Task: estimate the r²SCAN+U result for monoclinic Fe$_{2}$AlO$_{4}$ in C2/c.
Answer: bulk modulus 189 GPa

Q: What does r²SCAN+DMFT at 600 K with a fixed double counting, paramagnetic give for orthorhombic Ti$_{2}$Co$_{2}$NiCuInGa in Pmm2 (double counting: fixed, bands: r2scan, kelvin: 600)?
A: The paramagnet's gap by DMFT is 0.0 eV, the paramagnet's largest lasting local moment along one axis by DMFT is 0.56 μB and the largest instantaneous local moment along one axis by DMFT is 1.58 μB.

Task: estimate the DFT (r2SCAN) result for tetragonal ZrIr$_{2}$Pt(2 2 1) surface in P4/mmm.
Answer: work function 4.5 eV

Q: What does DFT (r2SCAN) give for triclinic AuGaZrO$_{4}$ in P$\bar{1}$?
A: The density is 6.83 g/cm³, the energy above competing phases is 119 meV/atom and the cohesive energy is 5.58 eV/atom.